First-principles data

We ran HSE03 on cubic Ra2SrPtO6(110) surface (space group Fm-3m, #225) (9.1 Å slab) and found that its electron work function is 4.94 eV. We ran r2SCAN meta-GGA on tetragonal BaIn4Ge2(001) surface (space group P42/mnm, #136) (8.9 Å slab) and found that its electron work function is 3.77 eV.